Computed values

compound	space group	method	result
Ra(OH)2·H2O	Pmc21	HSE06	computed energy band gap 5.50 eV
Cs2RbGaBi2	Ibam	r2SCAN+rVV10	density-of-states mass of conduction electrons 0.11 m₀; conduction band effective density of states N_c at 300 K 9.1e+17 per cm³; energy difference between the first and second conduction bands 0.72 eV; hole effective mass m_p* 1.0 m₀; hole density-of-states effective mass 2.1 m₀; effective density of states in the valence band at 300 K 7.9e+19 per cm³
AgNiInF6	P-31c, #163	r2SCAN+U	mean Ni spin magnetic moment including the spin polarization it induces 2 μ_B
Ru2Si	Fd-3m, #227	r2SCAN	volume 13.1 A^3/atom